Simulation summary

formula & space group & case & theory & remark & formation energy E_f [eV] \\
\hline
SnAuSb2 & I-42d, no. 122 & neutral vacant antimony site, 32-atom cell, from the pure elements & SevenNet-l3i5 (machine-learned potential) & - & 1.16 \\
hexagonal NiAgO2 & P63/mmc, no. 194 & neutral vacant oxygen site, 32-atom cell, from the pure elements & PBEsol & doubtful: the cell isn't fully relaxed & 1.99 \\
FrRbSb3 & Fmmm & neutral Fr vacancy, 30-atom cell, from the pure elements & mBEEF & - & 1.86 \\
Ba2SiS4 & Ama2, no. 40 & neutral sulfur antisite on the silicon site, 28-atom cell, from the pure elements & PBEsol & - & 3.98 \\
NaC2O2 & P21/c & neutral C vacancy (site 1 of 2), 40-atom cell, from the pure elements & r²SCAN & - & 1.09 \\
LaRuIn & P31m & neutral Ru vacancy (next to 3 In and 6 La), 27-atom cell, from the pure elements & r²SCAN & - & -0.24 \\
CaMg6La & P-6m2 & neutral Ca vacancy, 48-atom cell, from the pure elements & PBEsol & - & 1.49 \\
ZrSi2C3 & Pmm2 & neutral C vacancy (site 3 of 4), 48-atom cell, from the pure elements & SCAN & doubtful: it includes the strain energy of another functional's geometry & 0.14 \\
SnGe5 & P-3m1, no. 164 & neutral vacant germanium site (site 5 of 5), 36-atom cell, Ge-rich & HSE06 & doubtful: it includes the strain energy of another functional's geometry & 2.94 \\
NiCoRuNb & Pmmm, no. 47 & neutral niobium antisite on the cobalt site, 32-atom cell, from the pure elements & r²SCAN & doubtful: it includes the strain energy of another functional's geometry & 1.28 \\
ZrNb4VN6 & R3 & neutral N vacancy (site 1 of 2), 48-atom cell, from the pure elements & r2SCAN+SOC & doubtful: it includes the strain energy of another functional's geometry & 3.08 \\
AgAuBaGe2 & I-4m2, no. 119 & neutral vacant gold site, 25-atom cell, from the pure elements & PBEsol & - & 1.24 \\
AlGa4Pd & I4/mcm, no. 140 & neutral gallium antisite on the palladium site, 24-atom cell, from the pure elements & r²SCAN & doubtful & 2.72 \\
Al2Ir2Mn2VTa & P-4m2, no. 115 & neutral vanadium antisite on the manganese site, 32-atom cell, from the pure elements & HSE06 & doubtful: it includes the strain energy of another functional's geometry & -1.28 \\
CdBa2Sb2 & Cmc21, no. 36 & neutral vacant barium site (7-fold site), 30-atom cell, from the pure elements & LDA & doubtful: it includes the strain energy of another functional's geometry & 4.70 \\
WSe6ICl6 & P-1, no. 2 & neutral vacant selenium site (site 3 of 3), 28-atom cell, from the pure elements & rMS-RPBEl & doubtful: it includes the strain energy of another functional's geometry & -0.16 \\
ordered In0.5Ga0.5S0.125Se0.875 & P1, no. 1 & neutral vacant selenium site (site 7 of 7), 32-atom cell, from the pure elements & LDA & doubtful: it includes the strain energy of another functional's geometry & 2.28 \\
CrNa2O4 & I-42m, no. 121 & neutral vacant chromium site, 28-atom cell, from the pure elements & r²SCAN & doubtful & 14.52 \\
BiPd4BaP2 & P4/mmm, no. 123 & neutral vacant phosphorus site, 32-atom cell, from the pure elements & PBEsol & doubtful & 1.86 \\
InPd4Ca2Sb3 & P-4m2, no. 115 & neutral palladium antisite on the calcium site, 30-atom cell, from the pure elements & r²SCAN & - & 3.10 \\
ZnCuPtY3Mg3 & P3, no. 143 & neutral native magnesium interstitial, 27-atom cell, from the pure elements & SevenNet-0 (machine-learned potential) & - & 1.77 \\
GaIn4NAs4 & I-4, no. 82 & neutral indium antisite on the arsenic site, 30-atom cell, from the pure elements & r2SCAN+SOC & doubtful: it includes the strain energy of another functional's geometry & 2.46 \\
GaNi6Ta & P-6m2, no. 187 & neutral oxygen at an interstitial site, 24-atom cell, from the pure elements & r²SCAN & - & -0.39 \\
Al12NiRu & Amm2, no. 38 & neutral native ruthenium interstitial, 28-atom cell, from the pure elements & WC & doubtful: it includes the strain energy of another functional's geometry & -0.28 \\